Computed values

[r2SCAN meta-GGA] Ag1 Be1 Na1 S4 Si1 (space group C2221): shear modulus = 19 GPa, modulus of elasticity in tension = 50 GPa
[r2SCAN meta-GGA] C1 Ga1 Ge1 Ti2 (space group P21/m): shear modulus = 91 GPa, modulus of elasticity in tension = 224 GPa
[r2SCAN meta-GGA] Ac2CuGa3 (space group P6/mmm): shear modulus = 26 GPa, modulus of elasticity in tension = 69 GPa
[r2SCAN meta-GGA] γ-tellurium dioxide: shear modulus = 29 GPa, modulus of elasticity in tension = 65 GPa; vs measured: TeO2 (P41212): Young's modulus 45 GPa; TeO2 (tetragonal, P41212): shear modulus 20.15 GPa (298 K, Hill average from single-crystal constants, ultrasonic pulse)
[r²SCAN+rVV10] Pd3 Te2 (space group Cmcm): shear modulus = 29 GPa, modulus of elasticity in tension = 80 GPa
[r2SCAN meta-GGA] La2 Pb1 Pd2 (space group P4/mbm): shear modulus = 28 GPa, modulus of elasticity in tension = 75 GPa
[r2SCAN meta-GGA] Nb5 O16 Ru3 (space group P-421m): shear modulus = 96 GPa, modulus of elasticity in tension = 255 GPa
[r2SCAN meta-GGA] Hf2 N1 Sb1 (space group P63/mmc): shear modulus = 67 GPa, modulus of elasticity in tension = 176 GPa